Calculated properties

hcp-Ru STGB (10$\bar{1}$3)[1$\bar{2}$10] with Si solute (1 solute atom per 0.67 nm²) was studied in PBEsol (remark: the same calculation in r2SCAN missed its lab check), where its segregation energy from a substitutional site in bulk Ru (negative if bound) (most stable site) equals -0.72 eV.